Computed values

formula, space group, case, functional, remark, surface energy [J/m²]
Pd3GeSi2, P21/c, (100) surface plane, r²SCAN, -, 0.84
Sn2PtSe2, Pca21, (010) surface plane, r²SCAN+rVV10, -, 0.17
Al3TaN4, P63mc, (11-22) surface, r²SCAN, may be polar, 2.18
TaCsN2, I-42d, (301) surface plane, r²SCAN+rVV10, -, 1.79
Ta7N9, C2/m, (40-3) surface, r²SCAN, -, 1.58
Ba2Lu2Se5, Cmc21, (001) surface, r²SCAN, -, 0.63
orthorhombic lanthanum yttriate, -, (110) surface plane, r²SCAN, -, 1.32
Pt3IrSi2, P-4m2, (100) surface plane, GGA-PBEsol, -, 2.12
ScTi6Ru7, R-3, (8-3-52) surface, r²SCAN, -, 2.87
WTiC2, P63/mmc, (20-21) surface plane, r²SCAN, -, 3.17
W3KTe3, Pnma, (102) surface plane, r²SCAN+rVV10, -, 0.32
CdSe3I2, P-1, (100) surface plane, r²SCAN, -, 0.04
Zr2Ir6B, Fm-3m, (110) surface, r²SCAN, -, 2.89
FeNbLiSi, F-43m, "(210) surface plane, NM calculation", r²SCAN, -, 2.39
Mo2AuN, R-3m, (0001) surface, r²SCAN, -, 0.97
trizinc divanadate (Zn3V2O8), P21/c, (110) surface plane, r²SCAN, -, 0.49
CoReP, Pnma, (101) surface plane, r²SCAN, -, 2.03
Be2Ge2SbAs3, C2, (012) surface plane, r²SCAN, -, 0.88
VSb2I2, P-3m1, (0001) surface plane, r²SCAN+D3, -, 0.13
ZnCa2Ba6Se3O18, P-3m1, (01-11) surface plane, r²SCAN, may be polar, 1.10
V5O4, C2/m, (20-3) surface plane, r²SCAN, -, 1.57
Si27As4, I-43m, (110) surface plane, r²SCAN, -, 1.46
La3BeN3, P4/mmm, (110) surface, r²SCAN, -, 0.76
Co5Ta, Pmmn, (010) surface plane, r²SCAN, -, 2.64
strontium nitride fluoride (Sr2NF), R-3m, (10-17) surface plane, r²SCAN, -, 0.63
Mn5O8, P4332, (100) surface, r²SCAN+U, -, 1.05
dehydrated dioptase (copper(II) metasilicate), -, (10-11) surface plane, r²SCAN, -, 0.65
PtCa2Si3, Fmmm, (012) surface plane, r²SCAN, -, 1.06
ZnMgP2Se6, P21, (001) surface plane, r²SCAN+rVV10, -, 0.41
Mg5Ag4Ga2, Pbam, (210) surface, r²SCAN, -, 0.92
TaLa3S7, P63, (10-11) surface plane, r²SCAN, -, 0.54
Pt8Ge, I4/mmm, (211) surface plane, r²SCAN, -, 1.56